Calculated properties

r2SCAN meta-GGA gives Ti4FeAu3 (P4/mmm) (biaxial ε∥ = -0.75%, (110) plane) a strain along the (110) plane normal of 0.923 %.
HSE06 hybrid DFT gives CaNiCl6 (R-3) a calculated energy band gap of 1.88 eV.
MACE-MPA-0 (machine-learned potential) predicts that LaZrNO2 (I212121) has a volume of 14.5 Å^3/atom.
PBEsol+DMFT gives HfMn2Ni9 (P4/mmm) a largest long-lived d-shell local moment in the paramagnetic state of 3.518 μ_B and a maximum short-time (τ = 0) d-shell moment of 3.683 μ_B.